Simulation summary

We ran r²SCAN on orthorhombic AgCrGeS₃ (#63) and found that its electron band mass is 1.20 mₑ.
When BaY2CuO5 (Pnma) is calculated with r²SCAN, the electron band mass is 19.00 mₑ.
When triclinic C₉H₁₂ClN (#2) is calculated with r2SCAN+rVV10, the electron band mass is 14.00 mₑ.
When rhombohedral RaPdCl₆ (#166) is calculated with r2SCAN+rVV10, the electron band mass is 0.75 mₑ.
When monoclinic FeSe₂O₅ (#15) is calculated with r2SCAN+U, the electron band mass is 4.50 mₑ.
We ran r2SCAN+rVV10 on monoclinic Rb₂InBr₃ (#15) and found that its electron band mass is 0.93 mₑ.
We ran r2SCAN+rVV10 on triclinic C₈H₁₀O₄ (#2) and found that its electron band mass is 4.00 mₑ.
We ran r2SCAN+rVV10 on half-Heusler CePtBi and found that its electron band mass is 0.19 mₑ.